Computed values

Sr₂₄Hf₃VO₃₂ (P4/mmm)
functional: HSEsol
remark: the magnetic order is undecided
largest atomic moment: 0.80 μB
magnetisation: 0.01 T

CsPrMnTe₃ (Cmcm)
functional: r2SCAN+rVV10
remark: 4f moments left out
largest atomic moment: 4.29 μB
magnetisation: 0.00 T
lead of parallel spins over the best other order: -49 meV per magnetic atom

Zr3Co8Cu (R3m)
functional: r2SCAN
largest atomic moment: 1.70 μB
magnetisation: 0.70 T
size of the spin polarisation at Fermi level: 49 %
lead of parallel spins over the best other order: 13 meV per magnetic atom

Th₂CI₃ (C2/m)
functional: r2SCAN+D4
remark: the magnetic order is undecided
largest atomic moment: 0.03 μB
magnetisation: 0.01 T
size of the spin polarisation at Fermi level: 28 %

Sc₅Te₂ (C2/m)
functional: r2SCAN+rVV10
remark: the magnetic order is undecided
largest atomic moment: 0.51 μB
magnetisation: 0.13 T
size of the spin polarisation at Fermi level: 21 %

Ti₆ZnGa (Pmm2)
functional: r2SCAN
largest atomic moment: 0.69 μB
magnetisation: 0.00 T
size of the spin polarisation at Fermi level: 0.00 %
lead of parallel spins over the best other order: -15 meV per magnetic atom

Sc₂VAl₃ (R3̄m)
functional: PBEsol
remark: the magnetic order is undecided
largest atomic moment: 0.56 μB
magnetisation: 0.11 T
size of the spin polarisation at Fermi level: 13 %
lead of parallel spins over the best other order: 3 meV per magnetic atom

La₂Mg₂Sb₃ (C2/m)
functional: r2SCAN+rVV10
remark: the magnetic order is undecided
largest atomic moment: 0.08 μB
magnetisation: 0.02 T
size of the spin polarisation at Fermi level: 2 %
lead of parallel spins over the best other order: 1 meV per magnetic atom

Y₃Rh (Pnma)
functional: r2SCAN
largest atomic moment: 0.05 μB
magnetisation: 0.06 T
size of the spin polarisation at Fermi level: 5 %
lead of parallel spins over the best other order: 8 meV per magnetic atom

LuCo₃ (Pm3̄m)
functional: r2SCAN
largest atomic moment: 1.48 μB
magnetisation: 0.79 T
size of the spin polarisation at Fermi level: 89 %
lead of parallel spins over the best other order: 87 meV per magnetic atom

La₂MgNbO₆ (P2₁/c)
functional: r2SCAN
remark: the magnetic order is undecided
largest atomic moment: 0.39 μB
magnetisation: 0.09 T
lead of parallel spins over the best other order: 0.0 meV per magnetic atom

Ni7MnO16 (P-3m1)
functional: r2SCAN+U+rVV10
largest atomic moment: 2.61 μB
magnetisation: 0.00 T
lead of parallel spins over the best other order: -11 meV per magnetic atom

YCl (R3̄m)
functional: r2SCAN+D4
remark: the magnetic order is undecided
largest atomic moment: 0.27 μB
magnetisation: 0.18 T
size of the spin polarisation at Fermi level: 80 %
lead of parallel spins over the best other order: 1 meV per magnetic atom

Zr₄NbC₄ (I4/m)
functional: r2SCAN
remark: the magnetic order is undecided
largest atomic moment: 0.13 μB
size of the spin polarisation at Fermi level: 5 %
lead of parallel spins over the best other order: 3 meV per magnetic atom

Fe3Ir13 (Im-3m)
functional: r2SCAN
remark: the magnetic order is undecided
largest atomic moment: 3.26 μB
magnetisation: 0.17 T
size of the spin polarisation at Fermi level: 1 %
lead of parallel spins over the best other order: -81 meV per magnetic atom

Zr₆Cr₇ (C2/m)
functional: r2SCAN
largest atomic moment: 2.91 μB
magnetisation: 0.00 T
size of the spin polarisation at Fermi level: 0.00 %
lead of parallel spins over the best other order: -221 meV per magnetic atom

MoGaSi (Cmcm)
functional: r2SCAN
largest atomic moment: 0.44 μB
magnetisation: 0.00 T
size of the spin polarisation at Fermi level: 0.00 %
lead of parallel spins over the best other order: -19.2 meV per magnetic atom

Ni₄Pt (Imma)
functional: r2SCAN
largest atomic moment: 0.91 μB
magnetisation: 0.69 T
size of the spin polarisation at Fermi level: 78 %
lead of parallel spins over the best other order: 44 meV per magnetic atom

CrP3O9 (P21/c)
functional: r2SCAN+U
remark: the magnetic order is undecided
largest atomic moment: 2.43 μB
magnetisation: 0.00 T
lead of parallel spins over the best other order: 0.0 meV per magnetic atom

ZnNiSi₂O₆ (C2/c)
functional: r2SCAN+U
largest atomic moment: 1.72 μB
magnetisation: 0.00 T
lead of parallel spins over the best other order: -1 meV per magnetic atom

VWSe4 (P-6m2)
functional: r2SCAN
remark: the magnetic order is undecided
largest atomic moment: 1.05 μB
magnetisation: 0.09 T
lead of parallel spins over the best other order: 0.0 meV per magnetic atom

Pb8Ti7WO24 (Pm-3m)
functional: HSE06
largest atomic moment: 0.32 μB
magnetisation: 0.04 T

ordered ThMg₁.₅Cd₀.₅ (P6₃/mmc)
functional: r2SCAN+rVV10
largest atomic moment: 0.26 μB
magnetisation: 0.00 T
size of the spin polarisation at Fermi level: 0.00 %
lead of parallel spins over the best other order: -17 meV per magnetic atom

Sr4Cu2O7 (C2/m)
functional: r2SCAN+U
remark: the magnetic order is undecided
largest atomic moment: 0.31 μB
magnetisation: 0.03 T
size of the spin polarisation at Fermi level: 11 %
lead of parallel spins over the best other order: -1 meV per magnetic atom